Simulation summary

According to v2-sregTM, Nb substituting for Ta in TaNi3 (Pm-3n) (1 in 8) has a N(E) within ~0.4 eV of E_F of 0.869 states/eV per atom.

At the DFT (r2SCAN) level, W substituting for Fe in MnFe2Si (Fm-3m) (1 in 16) (remark: doubtful: the cells may be in different spin or electronic states, so their differences needn't come from the stated change) shows a N(E) within ~0.4 eV of E_F of 0.565 states/eV per atom and a spin polarisation near the Fermi level of 81.93 %.

At the DFT (r2SCAN) level, Y6Ru5Ag (Immm) shows a N(E) within ~0.4 eV of E_F of 0.565 states/eV per atom.

At the DFT (PBEsol) level, Ca2AlGa7 (C222) shows a N(E) within ~0.4 eV of E_F of 0.260 states/eV per atom, a highest zone-center phonon frequency of the computed cell of 281.4 cm-1 and an excess enthalpy over a mechanical mixture of I4/mmm CaAl4 and I4/mmm CaGa4 of -14.16 meV/atom.

At the DFT (r2SCAN) level, WMoRuIr (Pmmm) shows a N(E) within ~0.4 eV of E_F of 0.740 states/eV per atom.

According to DFT (r2SCAN), substitutional germanium on the bismuth site in AmBi (R-3m) (1/14 substitution) has a N(E) within ~0.4 eV of E_F of 1.807 states/eV per atom, a total spin moment m_s of the cell of 0.000 μB and a largest on-site spin moment of 6.569 μB.

According to DFT (r2SCAN), TaMo2 (P4/mmm) has a N(E) within ~0.4 eV of E_F of 0.502 states/eV per atom.

According to r2SCAN+D3(BJ)-ATM+SOC, Ti5TaN6 (C2/m) has a N(E) within ~0.4 eV of E_F of 0.427 states/eV per atom.